Computed values

HSE06 gives Ag6Pt5 in C2/m a calculated Eg of 0.0 eV. LDA predicts that the (100) facet of Sn4AgSe5 in I4/m (t_film = 9.2 Å) has a calculated Eg of 0.0 eV. HSE06 gives a (100) film of TiCo2Al2 (about 11 Å thick, with Ge for the outermost Al) a calculated Eg of 0.0 eV. PBEsol gives Hg2SiS4 in I-42m a calculated Eg of 1.2 eV. OFR2 gives Al2PtSrSi in I4mm a calculated Eg of 0.0 eV. PBE0 predicts that K2Cs2TeSe in Imma has a calculated Eg of 3.5 eV. sX-LDA gives the (100) facet of LaCN2F in Cmcm (t_film = 7.7 Å) a calculated Eg of 4.1 eV. BEEF-vdW predicts that Al2Cu3Pd4 in P-3m1 has a calculated Eg of 0.0 eV.